First-principles data

With optB88-vdW, we obtain for a tetragonal LaPtInGa<sub>2</sub>(100) slab [No. 129] (film thickness 4.4 Å) a density of states within about 0.2 eV of the Fermi energy of 0.529 states/eV per atom. Calculations on a tetragonal VW<sub>8</sub>(100) slab [No. 139] (film thickness 4.7 Å) with PBEsol yield a γ<sub>surf</sub> of 4.26 J m-2.